First-principles data

When Ge1 Mn3 Sc2 (space group P6_3/mmc, hexagonal) is calculated with MACE-MPA-0 (machine-learned potential), the elastic constant C44 is 47.97 GPa, the Poisson's ratio (Hill average) is 0.331, the longitudinal speed of sound in a polycrystal is 5.521 km/s, the transverse speed of sound in a polycrystal is 2.775 km/s and the elastic Debye temperature is 377.4 K. We ran HSE06 on the point defect Cd_Zn in Ba1 Sr2 Zn1 (space group C2/m, monoclinic) (1 in 8) and found that its substitution energy is -0.32 eV. When the (010) surface of Sc6Zn5Si (space group Cmmm) (14.0 Å film) is calculated with HISS, the calculated band gap is 0.00 eV. When Ag2 Ba1 S2 Si1 Te2(1 0 0) (space group C2, monoclinic) (7.1 Å film) is calculated with r²SCAN, the ionization potential is 5.58 eV. We ran HSE06+D3(BJ) on the point defect As_Te (site 3 of 3) in Hf2 Nb2 S5 Te3 (space group Pm, monoclinic) (1 in 6) and found that its density of states within about 0.4 eV of the Fermi level is 0.326 states/eV per atom. When Al1 Au1 Cu2 S4 (space group I-42m, tetragonal) is calculated with HSE06, the density of states within about 0.4 eV of the Fermi level is 0.459 states/eV per atom. We ran MACE-MPA-0 (machine-learned potential) on the point defect Va_S[0] (site 1 of 4) in Cr5 S8 Tl1 (space group C2/m, monoclinic) (28-atom cell, from the pure elements) (remark: not the ground state) and found that its defect formation energy is 2.34 eV. When the (11-20) surface of HfTaNb (space group P3m1) (9.4 Å film) is calculated with r2SCAN+SOC, the density of states within about 0.2 eV of the Fermi level is 1.289 states/eV per atom. We ran r2SCAN+SOC on the point defect C_i[0] in Ba2 P1 Pd6 Si1 (space group R-3m, rhombohedral) (30-atom cell) and found that its density of states within about 0.4 eV of the Fermi level is 0.322 states/eV per atom. When Bi substituting for Sn (next to 3 Ge and 1 Sn) in Sn5SiGe6 (space group P1) (1 in 10) is calculated with r²SCAN, the density of states within about 0.4 eV of the Fermi level is 0.157 states/eV per atom. When F7 In3 Se1 (space group P3m1, trigonal) is calculated with HSE06+D3, the lattice constant a is 6.856 Å, the lattice constant c is 5.768 Å, the density is 3.935 g/cm³, the mean distance to the nearest neighbour is 2.166 Å and the mean spacing of the layers is 5.768 Å. When fluorite calcium fluoride(3 1 1) (11.4 Å film) is calculated with HSE06, the surface energy is 0.99 J/m². As measured, CaF2 (Fm-3m) has a surface energy of 0.45 J/m² (298 K).